First-principles data

## InPd4Sb3 in Imm2, (010) surface, 5.6 Å film
DFT-PBEsol results
work function φ: 4.69 eV

## ZrTaRu, (110) film, about 11 Å thick
HSE12s results
work function φ: 4.12 eV

## Ca4Sb2N, (100) film, about 10 Å thick (on the ordered crystal's own axes), with Ba for the outermost Ca
hybrid DFT (HSE06) results
remark: doubtful: this k-mesh is coarse for a metal
work function φ: 3.89 eV

## Hf₂CuGa in #225, (110) face, 9.2 Å thick
hybrid DFT (HSE06) results
work function φ: 4.21 eV

## TiPt₈, thin (100)-oriented layer, with a thickness of about 8 Å
DFT-PBEsol results
work function φ: 5.40 eV

## Y3Ag8, (001) film, about 11 Å thick ({210} on the underlying cubic axes), with Cu for the outermost Ag
DFT (r2SCAN) results
work function φ: 3.52 eV

## TiTaMo₂ in #99, (110) face, 4.4 Å thick
HISS results
work function φ: 4.62 eV

## Y₂CoAl in #123, (110) face, 9.6 Å thick
WC results
remark: doubtful
work function φ: 2.97 eV